Computed values

r2SCAN meta-GGA predicts that Rh4PdAl5 [P4/mmm] has a cell volume per atom of 13 A^3/atom.